First-principles data

Formula	Case	Functional	Remark	Result
monoclinic HfO2(001) ALD starting surface with 7.6 bridging hydroxyls (OH) per nm²	reaction O-H* + Ta(NMe2)5 → O-Ta(NMe2)4* + HNMe2 (first ligand exchange), 1.06 nm² cell	HSE06-D3(BJ)//r2SCAN+rVV10	r2SCAN+rVV10 missed its lab check on barriers; the path ends above the lowest product, and the step's own rise may be far lower	energetic span δE, max(E_j − E_i) with state j after state i, desorption included 0.20 eV
α-cristobalite SiO2(101) with single silanols (one OH per surface Si) at 4.9 per nm²	reaction O-Zr(NEtMe)3* + NH3 → O-Zr(NH2)(NEtMe)2* + HNEtMe (co-reactant's ligand exchange; following O-H* + Zr(NEtMe)4 → O-Zr(NEtMe)3* + HNEtMe; the grafted Zr is bonded to one O and one OH of the surface), 1.63 nm² cell	r2SCAN+rVV10	this method missed its lab check on barriers; a lower path may exist; the path ends above the lowest product, and the step's own rise may be far lower	energetic span δE, max(E_j − E_i) with state j after state i, desorption included 1.42 eV
slab of Si(110) whose top-layer atoms are each capped with one H	etch step (*Si)(*SiH)2Si• + Br2(g) → (*Si)(*SiH)2SiBr + Br(g) (the dangling bond taking Br from Br2), 1.25 nm² cell	RPBE//r2SCAN+rVV10	r2SCAN+rVV10 missed its lab check on barriers; no saddle was found; semilocal DFT tends to lower or remove radicals' barriers	maximum energy increase from any state to any later state along the reaction path, counting desorption 0.27 eV